Computed values

crystal & symmetry & case & method & density of states within about 0.4 eV of the Fermi level [states/eV per atom] \\
\hline
PdPt$_2$Co$_3$O$_6$ & C2/m & P = 4 GPa & DFT (LDA) & 0.307 \\